Relaxed structures from a DFT study of Al(CH3)2Cl adsorbed on Al/Ir-terminated IrAl(110) precovered with 7.8 Cl per nm²

They can include metastable forms and reference structures, such as a clean host or a free molecule. Learned potentials proposed many of the starting structures, and made any amorphous part.

A slab (Al33C2Cl9H6Ir32), relaxed in rev-vdW-DF2 with the first 32 atoms held:
82
Lattice="10.4141 0 0 -3.4714 9.8185 0 0 0 27.5" pbc="T T F"
Ir 0.868 1.227 6
Al 3.471 1.227 6
Ir 6.075 1.227 6
Al 8.678 1.227 6
Al 0 3.682 6
Ir 2.603 3.682 6
Al 5.207 3.682 6
Ir 7.81 3.682 6
Ir -0.868 6.136 6
Al 1.736 6.136 6
Ir 4.339 6.136 6
Al 6.943 6.136 6
Al -1.736 8.591 6
Ir 0.868 8.591 6
Al 3.471 8.591 6
Ir 6.075 8.591 6
Al 0 0 8.126
Ir 2.603 0 8.126
Al 5.207 0 8.126
Ir 7.81 0 8.126
Ir -0.868 2.455 8.126
Al 1.736 2.455 8.126
Ir 4.339 2.455 8.126
Al 6.943 2.455 8.126
Al -1.736 4.909 8.126
Ir 0.868 4.909 8.126
Al 3.471 4.909 8.126
Ir 6.075 4.909 8.126
Ir -2.603 7.364 8.126
Al 0 7.364 8.126
Ir 2.603 7.364 8.126
Al 5.207 7.364 8.126
Ir 0.86 1.233 10.222
Al 3.472 1.226 10.239
Ir 6.085 1.221 10.224
Al 8.679 1.227 10.234
Al 0.001 3.681 10.233
Ir 2.616 3.673 10.225
Al 5.21 3.681 10.241
Ir 7.798 3.691 10.231
Ir -0.858 6.129 10.224
Al 1.733 6.138 10.237
Ir 4.328 6.145 10.222
Al 6.944 6.135 10.24
Al -1.735 8.592 10.239
Ir 0.857 8.599 10.227
Al 3.469 8.593 10.237
Ir 6.087 8.583 10.225
Ir 7.71 0.076 12.223
Ir -0.763 2.381 12.217
Ir 4.242 2.519 12.232
Ir 6.155 4.854 12.241
Ir 0.765 4.977 12.222
Ir 2.698 7.298 12.232
Ir 7.716 7.435 12.231
Ir -0.771 9.75 12.233
Al 3.453 4.903 12.58
Al 8.672 4.908 12.643
Al -0.002 7.362 12.644
Al 5.207 7.384 12.59
Al 0.002 0.002 12.665
Al 5.208 0.004 12.654
Al 1.734 2.451 12.664
Al 6.94 2.462 12.652
Cl 1.721 0.619 14.449
Cl 5.234 1.83 14.44
Cl 8.645 3.091 14.393
Cl 1.742 4.249 14.418
Cl -1.702 6.727 14.434
Cl 1.722 7.996 14.44
Cl 5.248 9.214 14.421
Cl 5.201 5.536 14.494
H 6.837 7.534 16.785
H 3.657 3.608 16.899
H 2.955 5.234 17.13
Al 5.532 5.348 17.197
H 5.141 7.899 17.207
Cl 7.18 3.974 17.274
C 3.763 4.556 17.448
C 5.993 7.235 17.425
H 3.6 4.331 18.516
H 6.297 7.423 18.468

A slab (Al33C2Cl9H6Ir32), relaxed in rev-vdW-DF2 with the first 32 atoms held:
82
Lattice="10.4141 0 0 -3.4714 9.8185 0 0 0 27.5" pbc="T T F"
Ir 0.868 1.227 6
Al 3.471 1.227 6
Ir 6.075 1.227 6
Al 8.678 1.227 6
Al 0 3.682 6
Ir 2.603 3.682 6
Al 5.207 3.682 6
Ir 7.81 3.682 6
Ir -0.868 6.136 6
Al 1.736 6.136 6
Ir 4.339 6.136 6
Al 6.943 6.136 6
Al -1.736 8.591 6
Ir 0.868 8.591 6
Al 3.471 8.591 6
Ir 6.075 8.591 6
Al 0 0 8.126
Ir 2.603 0 8.126
Al 5.207 0 8.126
Ir 7.81 0 8.126
Ir -0.868 2.455 8.126
Al 1.736 2.455 8.126
Ir 4.339 2.455 8.126
Al 6.943 2.455 8.126
Al -1.736 4.909 8.126
Ir 0.868 4.909 8.126
Al 3.471 4.909 8.126
Ir 6.075 4.909 8.126
Ir -2.603 7.364 8.126
Al 0 7.364 8.126
Ir 2.603 7.364 8.126
Al 5.207 7.364 8.126
Ir 0.855 1.236 10.225
Al 3.474 1.225 10.237
Ir 6.085 1.22 10.227
Al 8.677 1.227 10.239
Al -0.002 3.684 10.241
Ir 2.615 3.674 10.222
Al 5.209 3.68 10.237
Ir 7.801 3.69 10.224
Ir -0.855 6.127 10.231
Al 1.734 6.137 10.241
Ir 4.327 6.145 10.225
Al 6.942 6.137 10.233
Al -1.736 8.592 10.233
Ir 0.857 8.597 10.224
Al 3.471 8.592 10.239
Ir 6.083 8.585 10.222
Ir 7.713 0.069 12.233
Ir -0.775 2.384 12.232
Ir 4.245 2.522 12.232
Ir 6.179 4.841 12.223
Ir 0.789 4.965 12.241
Ir 2.702 7.299 12.232
Ir 7.706 7.438 12.217
Ir -0.768 9.743 12.223
Al 1.735 2.435 12.585
Al 6.945 2.457 12.647
Al -1.728 4.91 12.647
Al 3.489 4.916 12.588
Al 0.002 7.357 12.649
Al 5.208 7.367 12.664
Al 1.734 9.815 12.65
Al 6.94 9.816 12.662
Cl 1.692 0.609 14.419
Cl 5.225 1.827 14.44
Cl 8.653 3.092 14.437
Cl 5.202 5.567 14.42
Cl -1.703 6.728 14.392
Cl 1.707 7.994 14.438
Cl 5.22 9.195 14.449
Cl 1.746 4.296 14.496
H 0.236 2.266 16.829
H 3.205 6.353 16.848
H 1.966 1.997 17.181
Al 1.428 4.52 17.2
H 3.996 4.785 17.165
Cl -0.302 5.788 17.278
C 1.088 2.609 17.437
C 3.144 5.426 17.439
H 0.837 2.4 18.49
H 3.275 5.709 18.497

A slab (Al33C2Cl9H6Ir32), relaxed in rev-vdW-DF2 with the first 32 atoms held:
82
Lattice="10.4141 0 0 -3.4714 9.8185 0 0 0 27.5" pbc="T T F"
Ir 0.868 1.227 6
Al 3.471 1.227 6
Ir 6.075 1.227 6
Al 8.678 1.227 6
Al 0 3.682 6
Ir 2.603 3.682 6
Al 5.207 3.682 6
Ir 7.81 3.682 6
Ir -0.868 6.136 6
Al 1.736 6.136 6
Ir 4.339 6.136 6
Al 6.943 6.136 6
Al -1.736 8.591 6
Ir 0.868 8.591 6
Al 3.471 8.591 6
Ir 6.075 8.591 6
Al 0 0 8.126
Ir 2.603 0 8.126
Al 5.207 0 8.126
Ir 7.81 0 8.126
Ir -0.868 2.455 8.126
Al 1.736 2.455 8.126
Ir 4.339 2.455 8.126
Al 6.943 2.455 8.126
Al -1.736 4.909 8.126
Ir 0.868 4.909 8.126
Al 3.471 4.909 8.126
Ir 6.075 4.909 8.126
Ir -2.603 7.364 8.126
Al 0 7.364 8.126
Ir 2.603 7.364 8.126
Al 5.207 7.364 8.126
Ir 0.871 1.234 10.21
Al 3.492 1.21 10.243
Ir 6.078 1.229 10.19
Al 8.677 1.229 10.23
Al 0 3.696 10.21
Ir 2.636 3.665 10.244
Ir 7.806 3.694 10.2
Ir 4.324 6.131 10.241
Ir -0.885 6.152 10.241
Al -1.731 8.591 10.236
Ir 0.871 8.589 10.194
Al 5.211 3.675 10.254
Al 6.943 6.129 10.253
Al 1.749 6.163 10.26
Al 3.44 8.587 10.284
Ir 6.083 8.566 10.258
Ir -0.765 2.425 12.199
Ir 6.216 4.821 12.245
Ir 0.78 4.962 12.186
Ir -0.739 9.726 12.223
Ir 4.426 9.78 12.235
Ir 4.419 2.357 12.266
Ir -2.589 7.365 12.288
Ir 2.612 7.389 12.381
Al 0.085 0.074 12.497
Al 1.805 2.41 12.515
Al 6.983 2.421 12.455
Al 5.109 7.247 12.523
Al 0.098 7.374 12.534
Al 3.499 4.9 12.553
Al 8.694 4.811 12.738
Al 1.634 9.677 13.254
Cl 1.849 4.058 14.202
Cl 6.409 8.274 14.213
Cl 1.627 0.702 14.334
Cl 7.093 0.878 14.338
Cl 5.148 5.381 14.39
Cl -1.303 6.667 14.379
Cl 9.079 3.296 14.499
Cl 4.394 2.369 14.645
Al 2.602 7.342 15.142
Cl 1.021 9.085 15.406
H 0.681 5.66 16.016
H 4.635 8.935 16.008
C 1.653 6.063 16.327
C 4.072 8.037 16.284
H 4.792 7.241 16.533
H 2.286 5.224 16.655
H 1.476 6.697 17.215
H 3.531 8.28 17.217

A slab (Al33C2Cl9H6Ir32), relaxed in rev-vdW-DF2 with the first 32 atoms held:
82
Lattice="10.4141 0 0 -3.4714 9.8185 0 0 0 27.5" pbc="T T F"
Ir 0.868 1.227 6
Al 3.471 1.227 6
Ir 6.075 1.227 6
Al 8.678 1.227 6
Al 0 3.682 6
Ir 2.603 3.682 6
Al 5.207 3.682 6
Ir 7.81 3.682 6
Ir -0.868 6.136 6
Al 1.736 6.136 6
Ir 4.339 6.136 6
Al 6.943 6.136 6
Al -1.736 8.591 6
Ir 0.868 8.591 6
Al 3.471 8.591 6
Ir 6.075 8.591 6
Al 0 0 8.126
Ir 2.603 0 8.126
Al 5.207 0 8.126
Ir 7.81 0 8.126
Ir -0.868 2.455 8.126
Al 1.736 2.455 8.126
Ir 4.339 2.455 8.126
Al 6.943 2.455 8.126
Al -1.736 4.909 8.126
Ir 0.868 4.909 8.126
Al 3.471 4.909 8.126
Ir 6.075 4.909 8.126
Ir -2.603 7.364 8.126
Al 0 7.364 8.126
Ir 2.603 7.364 8.126
Al 5.207 7.364 8.126
Ir 0.871 1.234 10.21
Al 3.492 1.21 10.243
Ir 6.078 1.229 10.19
Al 8.677 1.228 10.23
Al 0 3.696 10.21
Ir 2.636 3.665 10.245
Ir 7.807 3.693 10.199
Ir 4.324 6.131 10.242
Ir -0.885 6.152 10.241
Al -1.732 8.591 10.236
Ir 0.871 8.589 10.193
Al 5.212 3.675 10.254
Al 6.943 6.129 10.253
Al 1.749 6.163 10.26
Al 3.44 8.586 10.285
Ir 6.083 8.566 10.257
Ir -0.765 2.426 12.199
Ir 6.22 4.82 12.245
Ir 0.779 4.963 12.185
Ir -0.738 9.726 12.223
Ir 4.426 9.779 12.235
Ir 4.421 2.356 12.266
Ir -2.589 7.365 12.287
Ir 2.611 7.388 12.381
Al 0.086 0.075 12.496
Al 1.806 2.409 12.515
Al 6.984 2.42 12.457
Al 5.108 7.245 12.531
Al 0.097 7.373 12.534
Al 3.499 4.898 12.55
Al 8.696 4.812 12.743
Al 1.637 9.676 13.247
Cl 1.854 4.061 14.2
Cl 6.411 8.283 14.214
Cl 1.631 0.706 14.334
Cl 7.098 0.881 14.34
Cl 5.154 5.389 14.387
Cl -1.307 6.667 14.381
Cl 9.085 3.297 14.501
Cl 4.397 2.375 14.645
Al 2.593 7.343 15.144
Cl 1.022 9.091 15.401
H 0.674 5.652 16.013
H 4.624 8.932 16.009
C 1.641 6.063 16.327
C 4.068 8.031 16.286
H 4.792 7.236 16.525
H 2.28 5.231 16.662
H 1.454 6.7 17.212
H 3.532 8.267 17.224

A slab (Al33C2Cl9H6Ir32), relaxed in rev-vdW-DF2 with the first 32 atoms held:
82
Lattice="10.4141 0 0 -3.4714 9.8185 0 0 0 27.5" pbc="T T F"
Ir 0.868 1.227 6
Al 3.471 1.227 6
Ir 6.075 1.227 6
Al 8.678 1.227 6
Al 0 3.682 6
Ir 2.603 3.682 6
Al 5.207 3.682 6
Ir 7.81 3.682 6
Ir -0.868 6.136 6
Al 1.736 6.136 6
Ir 4.339 6.136 6
Al 6.943 6.136 6
Al -1.736 8.591 6
Ir 0.868 8.591 6
Al 3.471 8.591 6
Ir 6.075 8.591 6
Al 0 0 8.126
Ir 2.603 0 8.126
Al 5.207 0 8.126
Ir 7.81 0 8.126
Ir -0.868 2.455 8.126
Al 1.736 2.455 8.126
Ir 4.339 2.455 8.126
Al 6.943 2.455 8.126
Al -1.736 4.909 8.126
Ir 0.868 4.909 8.126
Al 3.471 4.909 8.126
Ir 6.075 4.909 8.126
Ir -2.603 7.364 8.126
Al 0 7.364 8.126
Ir 2.603 7.364 8.126
Al 5.207 7.364 8.126
Ir 0.855 1.236 10.225
Al 3.474 1.226 10.237
Ir 6.085 1.22 10.227
Al 8.677 1.227 10.239
Al -0.002 3.684 10.241
Ir 2.615 3.674 10.222
Al 5.21 3.68 10.237
Ir 7.801 3.69 10.224
Ir -0.855 6.127 10.231
Al 1.734 6.138 10.24
Ir 4.327 6.145 10.225
Al 6.942 6.137 10.234
Al -1.737 8.592 10.233
Ir 0.857 8.598 10.224
Al 3.471 8.592 10.239
Ir 6.083 8.585 10.222
Ir 7.714 0.069 12.234
Ir -0.775 2.385 12.232
Ir 4.245 2.522 12.232
Ir 6.18 4.84 12.223
Ir 0.789 4.966 12.241
Ir 2.702 7.299 12.232
Ir 7.706 7.438 12.217
Ir -0.769 9.744 12.223
Al 1.736 2.435 12.582
Al 3.49 4.916 12.589
Al 0.002 7.357 12.646
Al 1.734 9.816 12.646
Al 6.945 2.457 12.651
Al -1.728 4.91 12.65
Al 5.208 7.367 12.665
Al 6.94 9.816 12.663
Cl 1.69 0.606 14.418
Cl 5.228 1.83 14.44
Cl 8.657 3.091 14.439
Cl 5.202 5.566 14.42
Cl -1.704 6.728 14.392
Cl 1.704 7.997 14.436
Cl 5.218 9.194 14.449
Cl 1.748 4.295 14.495
H 3.14 6.444 16.808
H 0.354 2.229 16.867
H 2.107 2.044 17.15
Al 1.449 4.538 17.197
H 4 4.926 17.188
Cl -0.349 5.71 17.275
C 1.211 2.613 17.442
C 3.115 5.535 17.429
H 1.013 2.391 18.504
H 3.214 5.858 18.478

A slab (Al32Cl8Ir32), relaxed in rev-vdW-DF2 with the first 32 atoms held:
72
Lattice="10.4141 0 0 -3.4714 9.8185 0 0 0 27.5" pbc="T T F"
Ir 0.868 1.227 6
Al 3.471 1.227 6
Ir 6.075 1.227 6
Al 8.678 1.227 6
Al 0 3.682 6
Ir 2.603 3.682 6
Al 5.207 3.682 6
Ir 7.81 3.682 6
Ir -0.868 6.136 6
Al 1.736 6.136 6
Ir 4.339 6.136 6
Al 6.943 6.136 6
Al -1.736 8.591 6
Ir 0.868 8.591 6
Al 3.471 8.591 6
Ir 6.075 8.591 6
Al 0 0 8.126
Ir 2.603 0 8.126
Al 5.207 0 8.126
Ir 7.81 0 8.126
Ir -0.868 2.455 8.126
Al 1.736 2.455 8.126
Ir 4.339 2.455 8.126
Al 6.943 2.455 8.126
Al -1.736 4.909 8.126
Ir 0.868 4.909 8.126
Al 3.471 4.909 8.126
Ir 6.075 4.909 8.126
Ir -2.603 7.364 8.126
Al 0 7.364 8.126
Ir 2.603 7.364 8.126
Al 5.207 7.364 8.126
Ir 0.883 1.219 10.232
Ir 6.074 1.23 10.213
Al 0.007 3.673 10.248
Ir 2.622 3.664 10.236
Al 5.214 3.684 10.234
Ir 7.811 3.675 10.23
Ir -0.861 6.124 10.191
Al 1.72 6.141 10.227
Ir 4.349 6.13 10.235
Al 6.963 6.141 10.241
Ir 0.858 8.607 10.198
Al 3.464 8.596 10.221
Ir 6.088 8.591 10.228
Al 3.476 1.225 10.267
Al 8.684 1.222 10.254
Al -1.716 8.575 10.264
Ir -0.713 2.345 12.241
Ir 6.194 4.844 12.212
Ir 0.789 4.977 12.232
Ir 2.578 7.358 12.178
Ir 4.402 9.714 12.241
Ir 4.414 2.456 12.27
Ir -2.442 7.261 12.256
Ir -0.716 9.721 12.26
Al 7.021 2.43 12.497
Al 3.453 4.865 12.473
Al 5.271 7.34 12.465
Al -1.698 4.849 12.57
Al -3.402 9.77 12.59
Al 1.78 9.798 12.618
Al 1.813 2.425 12.717
Al 0.049 7.339 13.045
Cl 4.842 5.726 14.236
Cl 1.903 0.803 14.427
Cl 8.582 3.08 14.38
Cl 1.753 4.212 14.382
Cl 6.93 8.111 14.357
Cl 3.261 9.668 14.452
Cl 4.775 2.476 14.64
Cl 0.298 7.406 15.193
